Computed values

V$_6$C$_3$O in R3, #146
functional: GFN1-xTB (tight binding)
elastic modulus C$_{44}$: 75.38 GPa
ν$_{VRH}$: 0.315
polycrystalline longitudinal sound velocity: 6.500 km s⁻¹
polycrystalline transverse sound velocity: 3.380 km s⁻¹
Debye temperature (elastic): 520.0 K

Sr$_2$IrGe in R3m, #160
functional: MACE-MPA-0 (machine-learned potential)
elastic modulus C$_{44}$: 6.14 GPa
ν$_{VRH}$: 0.334

Hf$_4$GaC$_2$Te in P-6m2, #187
functional: PET-OMat-S (machine-learned potential)
elastic modulus C$_{44}$: 98.25 GPa
ν$_{VRH}$: 0.228
polycrystalline longitudinal sound velocity: 4.727 km s⁻¹
polycrystalline transverse sound velocity: 2.806 km s⁻¹
Debye temperature (elastic): 359.3 K

Hf3Ti3CN2 in P31m
functional: PET-OMat-S (machine-learned potential)
remark: doubtful: the cell is unstable against strain in DFT
elastic modulus C$_{44}$: 38.11 GPa
ν$_{VRH}$: 0.303
polycrystalline longitudinal sound velocity: 5.107 km s⁻¹
polycrystalline transverse sound velocity: 2.714 km s⁻¹
Debye temperature (elastic): 371.5 K

Mn3Co4Sn in P4/mmm
functional: SevenNet-l3i5 (machine-learned potential)
elastic modulus C$_{44}$: 111.9 GPa
ν$_{VRH}$: 0.235
polycrystalline longitudinal sound velocity: 4.878 km s⁻¹
polycrystalline transverse sound velocity: 2.872 km s⁻¹
Debye temperature (elastic): 403.3 K

IrSn2 in Fm-3m
functional: DFT (r2SCAN)
elastic modulus C$_{44}$: 34.37 GPa
ν$_{VRH}$: 0.370
polycrystalline longitudinal sound velocity: 4.016 km s⁻¹
polycrystalline transverse sound velocity: 1.826 km s⁻¹
Debye temperature (elastic): 220.4 K

Cr$_3$Co$_4$Sn$_2$ in P-3m1, #164
functional: PET-OMat-S (machine-learned potential)
remark: not the ground state
elastic modulus C$_{44}$: 51.53 GPa
ν$_{VRH}$: 0.337
polycrystalline longitudinal sound velocity: 5.245 km s⁻¹
polycrystalline transverse sound velocity: 2.600 km s⁻¹
Debye temperature (elastic): 365.2 K

Nb$_2$Co$_3$Mo in R-3m, #166
functional: SevenNet-0 (machine-learned potential)
elastic modulus C$_{44}$: 49.28 GPa
ν$_{VRH}$: 0.376
polycrystalline longitudinal sound velocity: 5.706 km s⁻¹
polycrystalline transverse sound velocity: 2.543 km s⁻¹
Debye temperature (elastic): 355.7 K

PbGe$_{14}$Si in P3m1, #156
functional: PET-OMat-S (machine-learned potential)
elastic modulus C$_{44}$: 31.11 GPa
ν$_{VRH}$: 0.230
polycrystalline longitudinal sound velocity: 4.345 km s⁻¹
polycrystalline transverse sound velocity: 2.574 km s⁻¹
Debye temperature (elastic): 291.2 K

Sr$_3$Bi$_2$S$_4$Te$_2$ in R-3m, #166
functional: SevenNet-l3i5+D3(BJ) (machine-learned potential)
elastic modulus C$_{44}$: 28.41 GPa
ν$_{VRH}$: 0.287

Cu5Pd in P4/mmm
functional: PET-OMat-S (machine-learned potential)
elastic modulus C$_{44}$: 91.32 GPa
ν$_{VRH}$: 0.367
polycrystalline longitudinal sound velocity: 4.648 km s⁻¹
polycrystalline transverse sound velocity: 2.128 km s⁻¹
Debye temperature (elastic): 308.1 K

K2InH5 in P4/mmm
functional: PET-OMat-S (machine-learned potential)
elastic modulus C$_{44}$: 6.96 GPa
ν$_{VRH}$: 0.265
polycrystalline longitudinal sound velocity: 3.413 km s⁻¹
polycrystalline transverse sound velocity: 1.929 km s⁻¹
Debye temperature (elastic): 242.5 K

L21 AuAgZn$_2$
functional: vdW-DF-cx
elastic modulus C$_{44}$: 86.87 GPa
ν$_{VRH}$: 0.381

CuGa$_2$SbSe$_2$ in I-4m2, #119
functional: PET-MAD-S 1.6 (machine-learned potential)
elastic modulus C$_{44}$: 39.61 GPa
ν$_{VRH}$: 0.281
polycrystalline longitudinal sound velocity: 4.163 km s⁻¹
polycrystalline transverse sound velocity: 2.298 km s⁻¹
Debye temperature (elastic): 263.3 K

C$_5$As$_4$ in R3c, #161
functional: PET-MAD-S 1.6+D3(BJ) (machine-learned potential)
remark: doubtful: the cell is unstable against strain in DFT
elastic modulus C$_{44}$: 6.98 GPa
ν$_{VRH}$: 0.096

Zr$_2$V$_2$C$_3$ in R3m, #160
functional: PET-OMAD-S (machine-learned potential)
elastic modulus C$_{44}$: 23.30 GPa
ν$_{VRH}$: 0.359
polycrystalline longitudinal sound velocity: 6.380 km s⁻¹
polycrystalline transverse sound velocity: 2.996 km s⁻¹
Debye temperature (elastic): 439.6 K